Simulation summary

InGaZnO4 with an amorphous structure, O atom (bonded to 2 Ga and 1 Zn; 2.88 Å from the defect) at interstitial H (charge -1; as H on metal; nearest metals In at 2.1 Å, In at 2.1 Å, Zn at 2.7 Å, Ga at 2.7 Å and In at 2.7 Å) by DFT-r2SCAN (remark: such values missed their lab check; a learned potential made the glass; usually not the lowest form at this charge) -> ¹⁷O quadrupolar coupling constant C_Q 3.79 MHz, quadrupole asymmetry parameter η 0.22